First-principles data

Task: estimate the r2SCAN+rVV10 result for a surface Ru atom (bonded to 9 Ru, and to Cl and Al of the adsorbate; level with the adsorbate-free surface's top heavy atom) beside intact adsorbed AlMe2Cl on adsorbate-free Ru(0001) (adsorption density 0.99 nm⁻²) (remark: at best metastable, as a reacted form is lower).
Answer: smallest bond length d(Ru–Ru) 2.59 Å, largest bond length d(Ru–Ru) 2.85 Å, Ru(surface)-Cl(adsorbate) bond distance 2.54 Å and Ru(surface)-Al(adsorbate) bond distance 2.62 Å